When aqueous [Cu(C2F3O2)(H2O)5]⁺ (octahedral, doublet, ligand bound by 1 carboxyl O; ligand, in any protonation state: trifluoroacetate) is calculated with B3LYP-D4/C-PCM with no outer waters, the highest harmonic frequency is 3842 1/cm.